With r2SCAN+rVV10, we obtain for a surface Ru atom (bonded to H and 9 Ru, and to C and Hf of the adsorbate; 0.1 Å above the adsorbate-free surface's top heavy atom) beside reacted Hf(MeCp)2Me(OMe) (split into C13H17HfO (on Ru) and CH3 (on Ru)) on clean Ru(0001) (coverage 0.63 per nm²) (remark: other products may be lower) a d_Ru-H of 2.01 Å, a shortest Ru–Ru bond of 2.62 Å, a longest Ru-Ru bond distance of 2.79 Å, a Ru(surface)-C(adsorbate) bond distance of 2.42 Å and a Ru(surface)-Hf(adsorbate) bond distance of 3.24 Å.

With r2SCAN+rVV10, we obtain for a surface Ru atom (bonded to H, 6 Al and 4 Ru, and to Al of the adsorbate; 0.1 Å above the adsorbate-free surface's top heavy atom) beside intact adsorbed AlHMe2 on bare RuAl (110) substrate (coverage 1.00 per nm²) (remark: partly dissociated, with a bond stretched by over 18%; at best metastable, as a reacted form is lower) a d_Ru-H of 1.66 Å, a shortest Ru–Al bond length of 2.56 Å, a longest Ru–Al bond length of 2.67 Å, a shortest Ru–Ru bond of 2.94 Å, a longest Ru-Ru bond distance of 3.10 Å and a Ru(surface)-Al(adsorbate) bond distance of 2.56 Å.